Computed values

Ti5Ga (space group Cmmm) was studied in r²SCAN (remark: without LO-TO splitting), where its highest zone-center phonon equals 264 cm⁻¹.
Si₂C₃ (space group C2/m) was studied in PBEsol (remark: without LO-TO splitting), where its highest zone-center phonon equals 957 cm⁻¹.
OF2 (space group I41/amd) was studied in rVV10 (remark: without LO-TO splitting), where its highest zone-center phonon equals 922 cm⁻¹.
Within PET-OMat-S (machine-learned potential), ZnPbBi₂ (space group I4̄2d) (at the lattice parameters of ZnSnBi₂) (remark: without LO-TO splitting) is found to have a highest zone-center phonon of 168 cm⁻¹.
inverse Heusler Mn2CoSi (space group F-43m) was studied in r²SCAN (remark: doubtful; without LO-TO splitting), where its highest zone-center phonon equals 322 cm⁻¹.
Within r²SCAN, BaNiO₂ (space group Cmcm) (shear strain of +2.4% between the [001] and [010] directions) (remark: without LO-TO splitting) is found to have a highest zone-center phonon of 604 cm⁻¹.
Bi4S5Te (space group C2/m) was studied in PET-OMAD-S (machine-learned potential) (remark: without LO-TO splitting), where its highest zone-center phonon equals 272 cm⁻¹.
SnB₂TiS₆ (space group R3̄) (-0.5% (0001) biaxial strain) was studied in HSE06 (remark: without LO-TO splitting), where its highest zone-center phonon equals 836 cm⁻¹.